Simulation summary

periclase (MgO), Cr interstitial defect (Cr(i)) by HSE06 (remark: a lower state may be missing; the guest may have taken a host atom's site; this method missed its lab check on levels) -> zero-phonon line for electron capture in charge state +3 3.74 eV, relaxation energy E_rel (electron capture, initial charge +3) 1.86 eV, mean phonon energy Eph for capture of an electron by the +3 charge state 74 meV, lower bound on the HR factor for electron capture at charge +3 25.1, classical barrier for nonradiative electron capture in the +3 charge state 0.47 eV, PL peak position for radiative electron capture by the +3 charge state 1.88 eV
non-defective O site near the a-Al2O3/In2O3(001) (bixbyite) interface, 5.1 Å into the amorphous Al2O3 from interface 2, total charge +1, reaction: O-H → H on another O, sought towards the channel's middle by r2SCAN (remark: one path at one site in one model; the reactants have a lower arrangement; not checked against measurements) -> forward energy barrier 0.50 eV, energy difference between final and initial states, E_f − Ei 0.13 eV
magnesium-doped Hf0.5Zr0.5O2 in the polar Pca2_1 phase, Mg on 6.25% of cation sites with compensating V_O on 3.12% of O sites, zero stress, single Hf15Zr15Mg2O62 SQS, single domain, axis 1 ∥ long axis, axis 3 ∥ P (fluorite reference) by r2SCAN (remark: not checked against measurements) -> elastic tensor component C44 75 GPa, elastic tensor component C55 74 GPa, elastic tensor component C66 101 GPa
Ag (space group Fm-3m, cubic), isolated [100] wire in vacuum, 1.55 nm in diameter,, 45 atoms per unit cell, T = 300 K, transport along the wire axis, projected onto atomic spheres by r2SCAN -> relative contribution of under-coordinated atoms to the ballistic conductance 51.0 %
AlMe2Cl adsorbed on bare amorphous HfO2, coverage 0.84 per nm², intact by r2SCAN+rVV10 (remark: one small patch, and a learned potential made the glass) -> adsorbate net charge from Bader analysis 0.11 e, change in vacuum level on adsorption 0.32 eV
amorphous SiOCN network in which 11% of the atoms are hydrogen (simulation cell Si40O40N18C10H14), reaction Si-O + HF → Si-F + H-O of one molecule with one Si-O bond, at one 1.65 Å bond picked for a low transition state, with the attacked Si bonded to 1 O, 2 N and 1 C, and the leaving O to 2 Si at an angle of 121° to the bond by r2SCAN+rVV10 (remark: the glass is a bond-switching model) -> calculated Eg(Γ) before the molecule arrives 4.34 eV, calculated reactant-state energy gap of the cell at the Gamma point (molecule alongside) 4.34 eV, calculated zone-centre energy gap of the cell at the product geometry 4.24 eV
zircon-type ZrSiO4, Ga on the Zr site (Ga(Zr)), optimal growth conditions for doping, Ga at -3.57 eV and Zr at -9.29 eV on a chemical-potential scale where the pure elements are 0 by r2SCAN with HSE06 band edges + a polaron self-interaction correction (remark: not checked against measurements) -> defect formation energy at the valence band maximum (q = 0) 3.43 eV
isolated Ru adatom on Cu(100) whose top layer contains Zn at a fraction of 1/4 by transition-state theory on r2SCAN+rVV10 (remark: not checked against measurements; the added element's arrangement is assumed; the prefactor is assumed, and may be tenfold off) -> surface exchange rate per path for the adatom at 25 °C 0.90 s⁻¹, surface exchange rate per path for the adatom at 100 °C 310 s⁻¹, surface exchange rate per path for the adatom at 250 °C 240000 s⁻¹, surface exchange rate per path for the adatom at 400 °C 9.8e+06 s⁻¹
pristine Pt(111), O atom (in C9H9O3Ru; bonded to C; O-C 1.15 Å) of the adsorbed product of the step Ru(dmbd)(CO)3 → C9H9O3Ru* + H* (Ru(dmbd)(CO)3 dissociates at a C-H bond of one of the diene's methyls; dmbd = 2,3-dimethylbutadiene), adsorbate coverage of 0.94 per nm² by r2SCAN ΔSCF on r2SCAN+rVV10 geometries (remark: not checked against measurements; the program warned about the relaxation's electronic state; the product may have lower forms) -> initial-state part of the O 1s shift (relative to O bonded to C in gaseous Ru(dmbd)(CO)3, after adding the adsorbate-free surface's work function) 1.32 eV
Ru2Al3 (space group I4/mmm, tetragonal) by rev-vdW-DF2 -> minimum Al-Al distance 2.712 angstrom, minimum Al-Ru distance 2.522 angstrom, minimum Ru-Ru distance 3.032 angstrom
amorphous indium-zinc oxide (1:3 In:Zn), O atom (neighbours Zn at 1.84 Å (which has 3 O), Zn at 2.00 Å (4 O), Zn at 2.04 Å (4 O), Zn at 2.06 Å (4 O); 2.66 Å from the defect) at an O vacancy holding two H (charge +1; as two H on metals; the missing O was bonded to 4 Zn; nearest metals Zn at 1.7 Å, Zn at 2.0 Å, Zn at 2.5 Å, Zn at 3.2 Å and Zn at 3.5 Å) by r2SCAN (remark: a learned potential made the glass; the structure isn't a minimum in HSE06; this form is never the stable one in HSE06) -> ¹⁷O isotropic hyperfine coupling constant -18.4 MHz, ¹⁷O hyperfine principal value (smallest in magnitude) -5.9 MHz, principal value of A(¹⁷O) with the second-largest magnitude -6.1 MHz, ¹⁷O hyperfine coupling Azz (largest-magnitude principal value) -43.0 MHz
gas-phase dissociative electron attachment e⁻ + SeCl(NEtMe) → Se(NEtMe) + Cl⁻ by CCSD(T)//ωB97X-D3(BJ) (remark: not checked against measurements) -> Eth (thermochemical, 0 K) -0.98 eV
amorphous InGaZnO4 (a-InGaZnO4), O atom (neighbours Zn at 2.07 Å (which has 4 O), In at 2.10 Å (5 O), In at 2.18 Å (5 O), In at 2.32 Å (4 O); 2.56 Å from the defect) at an O vacancy (charge +1; the missing O was bonded to 2 In, 1 Ga and 1 Zn; nearest metals Zn at 2.2 Å, In at 2.3 Å, In at 2.3 Å, Ga at 2.5 Å and Zn at 3.3 Å) by HSE06 on r2SCAN geometries (remark: a learned potential made the glass; the structure isn't a minimum in HSE06; it may ionize in a larger cell; this form is never the stable one in HSE06) -> s-orbital spin population in the atom's PAW sphere 0.011 electrons, p-orbital spin population in the atom's PAW sphere 0.050 electrons
the aqueous cleavage of the Si-O bond of Si(OH)2F-OSi(OH)3 (a cluster model of SiO2) by HF, 3 further explicit waters, etchant at 1 mol/L, associative path by r2SCAN-D4/SMD//B3LYP-D4 (remark: this method missed its lab check) -> Δ‡G at 25 °C (greatest increase from the reactants or any preceding local minimum) 34.7 kJ/mol, log10(k_Eyring/s⁻¹) per bond at 25 °C with 1 mol/L etchant 6.7
non-defective Si–O linkage near the a-SiO2/a-InGaZnO4 heterointerface (model 2), 0.8 Å into the amorphous SiO2 from interface 2, total charge 0, reaction: Si-O + H2 → Si-H + H-O by RPBE (remark: one path at one site in one model; not checked against measurements) -> energy of the reaction-path starting point relative to the neutral site and H2 at infinite separation 0.63 eV, energy of the reaction-path end point relative to the neutral site and H2 at infinite separation 1.57 eV
the gas-phase dissociative ionization e⁻ + Rh(CO)(PH3) → Rh(PH3) + CO⁺ + 2 e⁻ by PBE0-D3(BJ)//ωB97X-D3(BJ) (remark: not checked against measurements) -> Eth (thermochemical, 0 K) 15.82 eV
cleavage of the Si–O bond by aqueous OH⁻ in the Si(OH)2F-OSi(OH)3 cluster model of SiO2, 1 M etchant, 2 more waters treated explicitly, associative channel by ωB97M-V/SMD//B3LYP-D4 (remark: this method missed its lab check) -> electronic energy of the reactant complex relative to the isolated reactants -127.4 kJ/mol, Eel(TS1) − Eel(separated reactants) for Si–O bond formation with H transfer -93.3 kJ/mol, E_elec rel. to isolated reactants (INT, adduct) -138.4 kJ/mol, electronic energy of TS2 (Si-O bond cleavage) relative to the separated reactants -92.8 kJ/mol, electronic energy of the post-reaction complex with respect to the separated reactants -113.5 kJ/mol
O2 adsorbed on Ir(111) precovered with 3.1 acac per nm², 1.61 nm² cell, acac: acetylacetonate by r2SCAN+rVV10//rev-vdW-DF2 (remark: the same calculation in rev-vdW-DF2 missed its lab check on clean surfaces; the layer rearranges into a lower form than its reference; an adsorbed state may be short-lived; the layer has a lower arrangement that the search missed; the search may have missed a lower arrangement of the layer) -> adsorbate binding energy (negative = attractive) -1.47 eV
bixbyite In2O3 (space group Ia-3), vacancy of O next to interstitial H, net spin 0 μB at charge +3 and 1 μB at charge +2 by r2SCAN (remark: one charge is never the lowest (negative U); the pair isn't bound at some charges; such energies were too low in their lab check) -> vertical defect-to-conduction-band transition energy, initial charge +2 0.65 eV
gaseous Hf(N(CH3)2)3Cp, 10 Pa in 100 Pa of N2 by unimolecular rate theory on ωB97M(2)//PBE0-D3(BJ) (remark: the same calculation in ωB97M-V missed its lab check on main-group rates) -> common logarithm of the upper bound to the total one-step unimolecular thermal decomposition rate in s⁻¹ at 100 °C -12.0, common logarithm of the upper bound to the total one-step unimolecular thermal decomposition rate in s⁻¹ at 200 °C -5.5, common logarithm of the upper bound to the total one-step unimolecular thermal decomposition rate in s⁻¹ at 300 °C -1.3, common logarithm of the upper bound to the total one-step unimolecular thermal decomposition rate in s⁻¹ at 400 °C 1.6, temperature giving an upper bound of 0.01 s⁻¹ on the total first-order rate constant for one-step unimolecular decomposition 280 °C
a-In–Ga–Zn–O with cation ratio In:Ga:Zn = 4:1:1, Ga atom (bonded to 5 O at 1.86 to 2.13 Å) (the lower in coupling of 2 such), pristine structure from quench run 4 by HSE06 on r2SCAN geometries (remark: such values missed their lab check; a learned potential made the glass) -> ⁷¹Ga C_Q 6.4 MHz
gas-phase formation of Ti(SiHCl2)Cl3 and HCl from TiCl4 and SiH2Cl2 by silylation by transition-state theory with Eckart tunneling on ωB97M-V//ωB97X-D3(BJ) (remark: not checked against measurements) -> log₁₀ of the rate coefficient in cm³ molecule⁻¹ s⁻¹ at 100 °C in the high-pressure limit -41.7, log₁₀ of the rate coefficient in cm³ molecule⁻¹ s⁻¹ at 200 °C in the high-pressure limit -35.9, log₁₀ of the rate coefficient in cm³ molecule⁻¹ s⁻¹ at 300 °C in the high-pressure limit -32.0, log₁₀ of the rate coefficient in cm³ molecule⁻¹ s⁻¹ at 400 °C in the high-pressure limit -29.3
Si(110)-H surface, reaction AsH3(g) + H* → AsH2* + H2(g) (exchange with a surface group; the two bonds swap partners) at a surface Si atom, surface cell area 1.25 nm² by ωB97M-V//r2SCAN+rVV10 with a CCSD(T) cluster correction (remark: not checked against measurements) -> E_ads of the unreacted molecule (negative = bound) -0.18 eV, ΔE_rxn from the separated reactants to the separated products -0.35 eV, reaction energy ΔE, separated reactants → adsorbed products (before desorption) -0.41 eV, E_des of the gaseous product 0.06 eV
gaseous GaHMeCl, name: chlorohydrido(methyl)gallium by CCSD(T)//ωB97X-D3(BJ) (remark: not checked against measurements) -> adiabatic ionization potential 9.87 eV, EA (adiabatic) 0.54 eV, anion VDE 1.56 eV
AlMe3 adsorbed on fluorinated α-Al2O3(0001), with 15.3 bridging F per nm², adsorbed without dissociation, 0.73/nm² by rev-vdW-DF2//r2SCAN+rVV10 (remark: not checked against measurements; counts from the monomer, though the vapour can be largely dimers) -> electronic adsorption energy ΔE_ads, exothermic negative -0.34 eV
gaseous In(CF3)3⁻, doublet, anion of: tris(trifluoromethyl)indium by ωB97X-D3(BJ) -> In–C distance (center to ligand) 2.266 angstrom, smallest C–In–C bond angle 105 degrees, largest ∠C–In–C 106 degrees
*SiClF3 → *SiClF2 + *F on t-MoSi2(112) (tetragonal phase, Si-terminated) by r2SCAN+rVV10//rev-vdW-DF2 (remark: not checked against measurements) -> energy of reaction with all species adsorbed separately -1.08 eV
dissociative electron attachment to gas-phase ZrCl2(OH) producing ZrCl2⁻ and OH by r2SCAN-D4//ωB97X-D3(BJ) (remark: not checked against measurements) -> Eth (thermochemical, 0 K) 4.26 eV
gaseous BMe(NMe2), name: (dimethylamido)(methyl)boron by ωB97X-D3(BJ) -> Hirshfeld partial charge on boron 0.06 e, charge on the methyl ligand from Hirshfeld population analysis -0.07 e, Hirshfeld charge on the NMe2 ligand 0.01 e, Hirshfeld spin population on the B atom 0.76, Hirshfeld spin population of the methyl group 0.12, sum of Hirshfeld atomic spin populations over the dimethylamido ligand 0.13
gaseous dibromosilane (SiH2Br2), Br atom (bonded to Si; one of 2 alike), isolated-molecule calculation by RPBE ΔSCF on r2SCAN+rVV10 geometries -> Br 3d5/2 XPS binding energy on the vacuum scale with single-line experimental calibration 76.41 eV, Br 3d5/2 XPS chemical shift referenced to the Br atom bonded to H in the free HBr molecule -0.95 eV
hcp Ru(0001) / L10 TiAl(101) junction, listed bottom to top, 4:2 surface-cell match, strain ≤ 2.7%, close-packed rows parallel by PBEsol (remark: the same calculation in r2SCAN missed its lab check; an idealized interface) -> work of adhesion between lower Ru and upper TiAl 5.34 J/m2
the aqueous cleavage of the Si-O bond of Si(OH)3-OSi(OH)3 (a cluster model of SiO2) by HF2⁻, 2 further explicit waters, etchant at 1 mol/L, associative path by r2SCAN-D4/SMD//B3LYP-D4 (remark: this method missed its lab check) -> Δ‡G at 25 °C (greatest increase from the reactants or any preceding local minimum) 46.9 kJ/mol, log10(k_Eyring/s⁻¹) per bond at 25 °C with 1 mol/L etchant 4.6